(21-2)-oriented LaP7 surface (space group P2_1/c) by r2SCAN+rVV10 → E_surf 0.9 J m-2
(11-21)-oriented ordered Cd0.2Zn0.8Te surface (space group P3m1) by r2SCAN → E_surf 0.3 J m-2
(001)-oriented Bi2Pd3S2 surface (space group C2/m) by r2SCAN+rVV10 → E_surf 0.5 J m-2
(103)-oriented ZnCeGeO surface (space group P4/nmm) by r2SCAN → E_surf 0.9 J m-2
LaAl11 (space group I41/amd), (110) surface by r2SCAN → E_surf 0.9 J m-2
(100)-oriented GaInZnS4 surface (space group I-4) by r2SCAN+rVV10 → E_surf 0.7 J m-2
(116)-oriented Pd2BaSb2 surface (space group I4/mmm) by r2SCAN+rVV10 → E_surf 0.8 J m-2
(100)-oriented double perovskite barium magnesium tungstate surface (space group Fm-3m) by r2SCAN → E_surf 1.3 J m-2
(100)-oriented W5Ta6Ti surface (space group Immm) by r2SCAN+rVV10 → E_surf 3.2 J m-2
(112)-oriented AgPN2 surface (space group I-42d) by r2SCAN+rVV10 → E_surf 2.0 J m-2
HoRh2Si2 (space group I4/mmm), (103) surface by r2SCAN → E_surf 1.8 J m-2
(011)-oriented MoTa2Ti surface (space group Immm) by r2SCAN → E_surf 2.5 J m-2
MgCdSn2P4 (space group I-4), (102) surface by r2SCAN+rVV10 → E_surf 0.9 J m-2
(10-12)-oriented BeTaB surface (space group P6_3/mmc) by r2SCAN → E_surf 3.4 J m-2
(11-20)-oriented CdPdPr surface (space group P-62m) by r2SCAN → E_surf 1.1 J m-2
(110)-oriented CuAg2SbS4 surface (space group I-42m) by r2SCAN → E_surf 0.3 J m-2
(3-1-21)-oriented Ir3S8 surface (space group R-3) by r2SCAN+rVV10 → E_surf 1.1 J m-2
(11-20)-oriented Ga4ZnP4S surface (space group R3m) by r2SCAN → E_surf 0.8 J m-2
(110)-oriented AlZnAg2 surface (space group Pmm2) by r2SCAN → E_surf 0.7 J m-2
(02-1)-oriented Hf3Lu4O12 surface (space group P-1) by r2SCAN → E_surf 1.1 J m-2
(001)-oriented AlCa3As3 surface (space group Pnma) by r2SCAN → E_surf 0.6 J m-2
RuGa3 (space group P42/mnm), (112) surface by r2SCAN → E_surf 1.5 J m-2
(110)-oriented ZnTa4B surface (space group P4/mcc) by r2SCAN → E_surf 2.9 J m-2
(010)-oriented Cu4Pd3Mn surface (space group Immm) by r2SCAN → E_surf 1.7 J m-2